First-principles data

We ran PET-OMAD-S (machine-learned potential) on CaPb2AsBi (P3m1) and found that its heat of formation is -0.3 eV atom⁻¹. We ran PBE+U on Li12Mg16Eu (I-43m) and found that its heat of formation is 0.0 eV atom⁻¹. We ran MACE-MPA-0 (machine-learned potential) on Sr2HfPbO6 (P4/mmm) and found that its heat of formation is -2.6 eV atom⁻¹. When CuIn (Imma) is calculated with r2SCAN meta-GGA, the heat of formation is 0.1 eV atom⁻¹. When NbMo2PtS8 (P-6m2) is calculated with rVV10 (remark: doubtful: it includes the strain energy of another functional's geometry), the heat of formation is -0.7 eV atom⁻¹. When Mo2GeSi3 (Aem2) is calculated with DFT (PBEsol), the heat of formation is -0.5 eV atom⁻¹. When Sr5Cr2SbO10 (I4/mmm) is calculated with PBE+U, the heat of formation is -2.7 eV atom⁻¹. We ran PET-OMat-S (machine-learned potential) on SnSi4C2Ge3 (Cm) and found that its heat of formation is 0.3 eV atom⁻¹.